Simulation summary

Task: estimate the CCSD(T)//ωB97X-D3(BJ) result for the gas-phase dissociative ionization e⁻ + Si(vinyl)Cl3 → SiCl3⁺ + C2H3 + 2 e⁻ (remark: not checked against measurements).
Answer: 0 K thermochemical threshold energy 12.16 eV